Simulation summary

PBEsol+D3(BJ) run on HgC2Se2 (Pc) (remark: doubtful) finished: electron effective mass m* = 0.70 m₀
DFT (PBEsol) run on Mn2HgTe3 (I-4m2), spins alternating (100) planes finished: average volume per atom = 31 Å³ per atom
DFT (PBE) run on TiSiC2 (P3m1), +1.2% biaxial strain in the (0001) plane (remark: without LO-TO splitting) finished: highest Γ-point phonon frequency = 807 cm⁻¹
PET-MAD-S 1.6 (machine-learned potential) run on titanium orthosilicate (F-43m) finished: average volume per atom = 20 Å³ per atom
DFT-LDA run on cesium thallium trichloride (Fm-3m), +1% uniaxial strain along [110] (remark: doubtful) finished: directionally averaged hole effective mass (harmonic mean) = 0.578 m₀
MACE-MPA-0 (machine-learned potential) run on Ti3Co3Ge2Si (P-62m) finished: average volume per atom = 13 Å³ per atom
vdW-DF-cx run on GeSi2N4 (Pm), +2% biaxial strain in the (001) plane finished: directionally averaged hole effective mass (harmonic mean) = 1.108 m₀
DFT (PBEsol) run on MgZnSiO4 (Imma), +1.2% uniaxial strain along [001] finished: average volume per atom = 10 Å³ per atom